Within r²SCAN, rhombohedral ordered Ba₀.₅Sr₀.₅F₂ [R3̄m] is found to have a rate of change of the band gap with pressure of 73.3 meV/GPa, a calculated ∂Eg/∂(ln V) of -4.90 eV, a calculated rate of change of the minimum vertical gap with the natural logarithm of volume of -4.86 eV and a bulk modulus of 66.9 GPa.
trigonal K₂Ge₄O₇ [P3̄m1] was studied in r²SCAN, where its rate of change of the band gap with pressure equals -19.5 meV/GPa, its calculated ∂Eg/∂(ln V) equals 0.96 eV, its calculated rate of change of the minimum vertical gap with the natural logarithm of volume equals -3.33 eV and its bulk modulus equals 49.4 GPa.
Within r2SCAN+rVV10, monoclinic K₂Ba₃Cu₂Sb₂S₁₀ [C2/m] is found to have a rate of change of the band gap with pressure of -49.1 meV/GPa, a calculated ∂Eg/∂(ln V) of 1.67 eV, a calculated rate of change of the minimum vertical gap with the natural logarithm of volume of 1.65 eV and a bulk modulus of 34.1 GPa.
Within r2SCAN+rVV10, orthorhombic TiNF [Pmmn] is found to have a rate of change of the band gap with pressure of -5.6 meV/GPa, a calculated ∂Eg/∂(ln V) of 0.29 eV, a calculated rate of change of the minimum vertical gap with the natural logarithm of volume of 0.26 eV and a bulk modulus of 52.9 GPa.